Calculated properties

| Compound | Symmetry | System | Theory | Remark | Net spin moment of the cell [μB] | Largest spin moment on one atom [μB] |
|---|---|---|---|---|---|---|
| CdZn3Se4 | Cm | Cu substituting for Cd, 1 in 4 | r²SCAN | doubtful: the moment doesn't fit the electron count, so bands are partly filled on this k-mesh | 0.777 | 0.270 |